Formula & Space group & Case & Functional & Computed energy separation between the highest filled and lowest empty states [eV] \\
\hline
Sn$_{4}$S$_{6}$SeTe & Cm & substitutional Ga on the Sn site (next to 5 S and 1 Te), 1 in every 8 substituted & AM05 & 0.000 \\
SnGe$_{6}$STe$_{6}$ & Cm & neutral Te on the Ge site (site 5 of 6), supercell size: 42 atoms & LDA & 0.000 \\
rocksalt CdSe & - & - & r2SCAN+SOC & 0.000 \\
open-framework Si (Si24) & - & W at a substitutional site (site 2 of 3), 1 in every 36 substituted & LDA & 0.000 \\